Within r2SCAN, TlSe-type thallium indium ditelluride is found to have a r2SCAN high-frequency relative permittivity of 10.58.